Computed values

Formula, Space group, Method, Result
Ba8Al10O41B12, "P-1, no. 2", DFT (r2SCAN), density ρ 3.85 g/cm³; energy relative to the most stable decomposition products -5 meV per atom; E_coh per atom 6.50 eV atom⁻¹
In2CaO4, "Fd-3m, no. 227", DFT (r2SCAN), density ρ 5.55 g/cm³; E_coh per atom 4.85 eV atom⁻¹